First-principles data

[PBEsol on rescaled r²SCAN geometries] Mo (Im-3m), Mn-C pair (Mn on Mo's site and interstitial C), 108-site supercell (remark: not checked against measurements; the functionals find different magnetic states; the interaction reaches far, so further shells and periodic images may matter): binding energy E_b in the most energetically favorable arrangement identified (positive values indicate attraction) = 1.028 eV